Calculated properties

## AlN (0001) face with adsorbed fluorine (F/top-layer Al atomic ratio = 0.75), surface Al atom (bonded to 3 N, and to C and Zn of the adsorbate; 1.7 Å below the adsorbate-free surface's top heavy atom; one of 2 alike) beside intact adsorbed ZnEt2, surface concentration Γ = 1.00 nm⁻²
r2SCAN ΔSCF on r2SCAN+rVV10 geometries results
remark: its lab check passed, but had no case like this; the slab has an unscreened polarization field; the slab's own field lowers the top's lines by roughly 0.55 eV against the substrate's; at best metastable, as a reacted form is lower; a bond of the surface opens
Al 2p3/2 CLS relative to the substrate component: 0.14 eV
initial-state term of ΔEB(Al 2p3/2) relative to the substrate line: 0.15 eV

## hydroxylated α-Al₂O₃(0001) surface with 15.3 bridging OH groups per nm², Al atom (in C4H10AlO3; bonded to 2 C and O, and to 2 O of the surface) of the adsorbed product of the step O-AlEt2* + O3 → O-AlEt(CH2CH2-OOOH)* (earlier: AlEt3 monomer binds at O-H and loses Et as C2H6), surface concentration Γ = 0.73 nm⁻²
r2SCAN ΔSCF on r2SCAN+rVV10 geometries results
remark: its lab check passed, but had no case like this; the product may have lower forms
Al 2p3/2 CLS relative to the substrate component: -0.31 eV
initial-state term of ΔEB(Al 2p3/2) relative to the substrate line: -0.32 eV
relaxation contribution to the Al 2p3/2 chemical shift with respect to the substrate peak: 0.01 eV